Calculated properties

PBE+D3(BJ) run on ordered SnS0.5Se1.5 (#164), P-3m1 order with 12% unlike pairs finished: heat of formation = -0.41 eV/atom
rSCAN run on body-centered cubic Ag3PO4 (remark: doubtful: it includes the strain energy of another functional's geometry) finished: heat of formation = -1.26 eV/atom [expt.: formation enthalpy = -990 kJ/mol (cubic, 298 K)]
SevenNet-0 (machine-learned potential) run on Ge2Sb2O5 (#164) (remark: doubtful: it includes the strain energy of another functional's geometry) finished: heat of formation = -0.77 eV/atom
GGA-PBEsol run on ordered In0.5Al0.5P (#8) finished: heat of formation = -0.37 eV/atom
revPBE run on δ′-NbN (#194) (remark: doubtful: it includes the strain energy of another functional's geometry) finished: heat of formation = -1.00 eV/atom [expt.: NbN (phase not stated): formation enthalpy = -236.4 kJ/mol (298.15 K)]
GGA-PBEsol run on CuCoOSe (#160) finished: heat of formation = -0.38 eV/atom
r²SCAN+D3(BJ) run on ordered W0.75Mo0.25Se0.5Te1.5 (#6) finished: heat of formation = -0.23 eV/atom
GGA-PBE run on HgCdSeTe (Pmm2) finished: heat of formation = -0.35 eV/atom
WC run on FePbGeTaO6 (F-43m) finished: heat of formation = -1.74 eV/atom
GGA-PBE run on ordered SnS1.75Se0.25 (#160) finished: heat of formation = -0.38 eV/atom
GGA-PBE run on Ti3AlO6 (#146) (remark: doubtful: it includes the strain energy of another functional's geometry) finished: heat of formation = -2.99 eV/atom
DFT-LDA run on LiRuCd2 (#225) finished: heat of formation = 0.07 eV/atom
DFT-LDA run on Ni4P3S5 (#146) (remark: doubtful: it includes the strain energy of another functional's geometry) finished: heat of formation = -0.52 eV/atom
MACE-MPA-0+D3(BJ) (machine-learned potential) run on Zr3GeO8 (#121) finished: heat of formation = -3.18 eV/atom
GGA-PBEsol run on GaAl2P2As (Imm2) finished: heat of formation = -0.47 eV/atom
r²SCAN run on wurtzite AlAs (P63mc) finished: heat of formation = -0.63 eV/atom [expt.: AlAs (F-43m): formation enthalpy = -116.32 kJ/mol, or -0.60279 eV/atom (298.15 K)]